{"compound": "K3NaV2O7", "space_group": "C2/m", "method": "r2SCAN shifted to the HSE06 gap", "direct optical absorption onset E_onset at 1 μm⁻¹ [eV]": 5.15, "calculated E_onset − E_g [eV]": 0.10, "direct optical absorption onset E_onset at 10 μm⁻¹ [eV]": 5.26, "optical absorption coefficient for vertical transitions at a wavelength of 589 nm [per μm]": 0.00, "maximum theoretical PV efficiency for a 0.5-micrometer-thick absorber (direct absorption only) [%]": 0.0}
{"compound": "portlandite (Ca(OH)2)", "method": "r2SCAN+rVV10 shifted to the HSE06 gap", "direct optical absorption onset E_onset at 1 μm⁻¹ [eV]": 6.14, "calculated E_onset − E_g [eV]": 0.01, "direct optical absorption onset E_onset at 10 μm⁻¹ [eV]": 7.03, "optical absorption coefficient for vertical transitions at a wavelength of 589 nm [per μm]": 0.00, "maximum theoretical PV efficiency for a 0.5-micrometer-thick absorber (direct absorption only) [%]": 0.0}
{"compound": "TiP4O12", "space_group": "C2/c", "method": "r2SCAN shifted to the HSE06 gap", "direct optical absorption onset E_onset at 1 μm⁻¹ [eV]": 4.19, "calculated E_onset − E_g [eV]": 0.01, "direct optical absorption onset E_onset at 10 μm⁻¹ [eV]": 4.24, "optical absorption coefficient for vertical transitions at a wavelength of 589 nm [per μm]": 0.00, "maximum theoretical PV efficiency for a 0.5-micrometer-thick absorber (direct absorption only) [%]": 0.0}
{"compound": "CsSiB3O7", "space_group": "Pna21", "method": "r2SCAN shifted to the HSE06 gap", "direct optical absorption onset E_onset at 1 μm⁻¹ [eV]": 8.04, "calculated E_onset − E_g [eV]": 0.72, "direct optical absorption onset E_onset at 10 μm⁻¹ [eV]": 8.75, "optical absorption coefficient for vertical transitions at a wavelength of 589 nm [per μm]": 0.00, "maximum theoretical PV efficiency for a 0.5-micrometer-thick absorber (direct absorption only) [%]": 0.0}